DFT results

orthorhombic LiHg$_2$PS$_4$ (Pmn2$_1$, orthorhombic) / DFT (r2SCAN) / volume: 23 Å³ per atom
MgTi1.5Cr0.5O4 (P1), random alloy / r²SCAN+U / volume: 11 Å³ per atom